Simulation summary

WTiPd4 (space group P4/mmm, no. 123)
functional: SOGGA
formation energy from the elements: -0.3 eV atom⁻¹

Mg4LaY (space group F-43m)
functional: WC
formation energy from the elements: -0.1 eV atom⁻¹

CaAu2AgZn2 (space group P-3m1, no. 164)
functional: AM05
formation energy from the elements: -0.4 eV atom⁻¹

ordered Ba0.5Sr0.5In0.5Ga0.5Al (space group Imm2, no. 44)
functional: PET-OMat-S (machine-learned potential)
formation energy from the elements: -0.4 eV atom⁻¹